crystal & symmetry & system & theory & result \\
\hline
potassium copper oxide KCuO₂ & #71 & temperature: 300 & r²SCAN+U & largest principal value of the r2SCAN+U BTE lattice thermal conductivity tensor at room temperature 12.51 W/m-K; directionally averaged isotopically pure lattice thermal conductivity κ_lat at room temperature from the Boltzmann transport equation with r²SCAN+U 5.99 W/m-K; four-phonon contribution to the total scattering rate of heat-carrying phonons at room temperature (BTE, r2SCAN+U) 14.2 %; Λ_50 (r2SCAN+U phonon BTE, 300 K) 7.6 nm; a-axis lattice thermal conductivity κ_lat at room temperature (r2SCAN+U, phonon BTE) 2.07 W/m-K; lattice contribution to the thermal conductivity along b at room temperature (Peierls–Boltzmann equation, r2SCAN with a Hubbard U correction) 3.19 W/m-K \\
Ca-Y-Cu compound CaY₂Cu₁₅ & #191 & spin-orbit: if heavy & r2SCAN meta-GGA & phonon contribution to the resistivity at room temperature along the best-conducting axis 6.49 μΩ·cm; electrical resistivity anisotropy ratio (max/min) 2.09; electrical resistivity due to phonon scattering at 77 K in the Ziman approximation, using r2SCAN with any correction for spin-orbit interaction 1.69 μΩ·cm; d ln ρ_e-ph/dT at room temperature (r2SCAN, SOC-corrected where applicable) 0.357 % per K; Drude relaxation time at room temperature (r2SCAN, with any spin-orbit correction) 15.5 fs; ω_p (r2SCAN + SOC correction, if any) 5.63 eV \\
orthorhombic TaNaO₃ (001) surface & #62 & - & r2SCAN meta-GGA & E_surf 1.16 J/m² \\
Li-Nb-Ir compound LiNbIr₆ & #225 & - & HSE06 hybrid DFT & computed energy gap 0.00 eV \\
K₄GeTe₄ (211) surface & #218 & - & r²SCAN+rVV10 & E_surf 0.32 J/m² \\
ordered Ga₀.₅Al₀.₅N & #156 & - & r2SCAN meta-GGA & enthalpy of formation -1.13 eV per atom \\
copper indium telluride CuIn₅Te₈ & #119 & temperature: 600, bands: hse06, carriers: holes, doping: 19 & perturbation theory (r²SCAN) & high-frequency dielectric constant used as input to AMSET 9.9 \\
NaAl2GeAs & P3m1 & temperature: 300 & r²SCAN+rVV10 & κ_L along the highest-κ direction at room temperature (r2SCAN, BTE) 7.70 W/m-K; direction-averaged phonon thermal conductivity of the isotopically pure crystal at room temperature from the Boltzmann transport equation with r2SCAN 5.71 W/m-K; τ_4ph⁻¹/τ_tot⁻¹ for heat-carrying modes (r2SCAN-BTE, T = 300 K) 11.8 %; phonon MFP at 50% of cumulative κ_L at room temperature from the Boltzmann transport equation with r2SCAN 26.2 nm; aa component of the lattice thermal conductivity tensor at room temperature (BTE with r2SCAN force constants) 7.70 W/m-K; BTE-calculated b-direction phonon thermal conductivity κ_ph at room temperature in r2SCAN 7.70 W/m-K \\